r²SCAN predicts that YMo6Se8(01-12) surface [R-3] has a surface energy of 0.58 J/m².
r²SCAN gives the (100) surface of rock-salt PbTe [Fm-3m] a surface energy of 0.19 J/m².
r²SCAN gives the (100) surface of La4GeSe3 [I4/mmm] a surface energy of 0.61 J/m².
r²SCAN predicts that the (0001) surface of In6WO12 [R-3] has a surface energy of 0.78 J/m².
r²SCAN gives the (011) surface of Ca3HgTi8F40 [Cm] a surface energy of 0.25 J/m².
r²SCAN predicts that ThCu2P2(10-11) surface [P-3m1] has a surface energy of 0.70 J/m².
r²SCAN predicts that Cu8Ge(100) surface [I4/mmm] has a surface energy of 1.58 J/m².
r²SCAN predicts that a (100) slab of gamma-brass (Cu5Zn8) has a surface energy of 1.49 J/m².
r2SCAN+rVV10 gives Hf2Zr2O(100) surface [P4/mmm] a surface energy of 1.89 J/m².
r2SCAN+rVV10 predicts that SnTe5(01-12) surface [P-3m1] has a surface energy of 0.32 J/m².
r²SCAN gives CaHf4N5(10-17) surface [R-3m] a surface energy of 1.73 J/m².
r²SCAN predicts that Sr2ZnS3(210) surface [Pnma] has a surface energy of 0.52 J/m².
r2SCAN+rVV10 gives the (01-12) surface of Hf2N2S [P-3m1] a surface energy of 1.47 J/m².
r2SCAN+U+rVV10 predicts that NiGeO3(22-1) surface [C2/c] has a surface energy of 1.29 J/m².
r²SCAN gives Ba2Zr7O16(11-23) surface [R-3] a surface energy of 0.84 J/m².
r²SCAN gives chalcopyrite BeSiAs2(102) surface [I-42d] a surface energy of 1.05 J/m².
r²SCAN gives Ti2PdN(10-10) surface [P63/mmc] a surface energy of 1.84 J/m².
r²SCAN predicts that the (02-21) surface of Ti3MoIr2 [P-3m1] has a surface energy of 3.00 J/m².
r²SCAN gives the (01-13) surface of LiGdZn2Ge2 [P-3m1] a surface energy of 0.89 J/m².
r²SCAN predicts that the (102) surface of PbY2O2 [I4/mmm] has a surface energy of 0.86 J/m².
r²SCAN predicts that ScHfN(10-12) surface [P3m1] has a surface energy of 1.70 J/m².
r²SCAN gives Sc2Ni2In(201) surface [P4/mbm] (no spin) a surface energy of 1.37 J/m².
r²SCAN predicts that the (001) surface of C16 Zr2Ni [I4/mcm] (no spin) has a surface energy of 1.96 J/m².
r²SCAN predicts that SrCaYBiO6(001) surface [P-1] (remark: may be polar) has a surface energy of 1.19 J/m².
r²SCAN gives Pt3Cd2(201) surface [P4/m] a surface energy of 1.42 J/m².
GGA-PBEsol gives La2Pt4B(10-2) surface [P21/m] a surface energy of 1.11 J/m².
r2SCAN+rVV10 gives K2Zn3Se4(001) surface [Ibam] (remark: may be polar) a surface energy of 0.99 J/m².
r²SCAN predicts that Cu8Mg4Ge4Te15Se(30-1) surface [Cm] (remark: may be polar) has a surface energy of 0.40 J/m².
r²SCAN predicts that V2B3(101) surface [Cmcm] has a surface energy of 3.00 J/m².
r²SCAN predicts that AlSiPo(0001) surface [R-3m] has a surface energy of 0.04 J/m².
r²SCAN gives the (100) surface of In2Ti2O7 [Fd-3m] (remark: perhaps lowered by a distortion) a surface energy of 1.07 J/m².
r²SCAN predicts that Sr3Ga2O6(01-12) surface [R3c] (remark: perhaps lowered by a distortion) has a surface energy of 1.01 J/m².